At the B3LYP-D4/C-PCM level, the third transition state for Ge–O bond cleavage in Ge(OGeH3)2(OH)-OGeH3 (GeO2 cluster model) by H3PO4 in water (3 further explicit waters, etchant at 1 mol/L, associative path; at this point: Ge-O breaks) shows an internuclear distance of the scissile Ge–O bond to the leaving group of 2.516 Å and an absolute value of the imaginary frequency of 71 cm^-1.